Computed values

Crystal; Case; Functional; Remark; ¹⁷O quadrupolar coupling constant C_Q [MHz]; Quadrupolar asymmetry parameter η_Q
low-density amorphous structure of InGaZnO4 at 5.53 grams per cubic centimetre; "O atom (bonded to 2 In and 1 Zn; 3.93 Å from the defect) at an O vacancy holding one H (charge +1; as H on metal; the missing O was bonded to 1 In, 1 Ga and 1 Zn; nearest metals Zn at 1.9 Å, In at 2.1 Å, Ga at 2.7 Å, Zn at 3.4 Å and Zn at 3.4 Å)"; r2SCAN meta-GGA; "such values missed their lab check; a learned potential made the glass; includes a lasting rearrangement of the glass; the sign means little, as η is near 1"; -4.02; 0.93